DFT results

GGA-PBEsol gives the (110) surface plane of Ag<sub>3</sub>PdSc<sub>4</sub> [No. 123] (9.4-Å-thick slab) a surface energy per unit area of 1.28 J m-2.
GGA-PBEsol gives a Pd substitutional on Si in C40 WSi<sub>2</sub> (substituted fraction x = 1/18) a substitutional energy of 0.34 eV.
DFT-LDA predicts that the (11-20) surface plane of Al<sub>3</sub>GaInP<sub>5</sub> [No. 160] (5.9-Å-thick slab) has an electron affinity of 5.03 eV.
PET-MAD-S 1.6 (machine-learned potential) predicts that an I substitutional on Te in Y<sub>4</sub>GeBi<sub>2</sub>Te [No. 10] (substituted fraction x = 1/4) has a substitutional energy of 0.82 eV.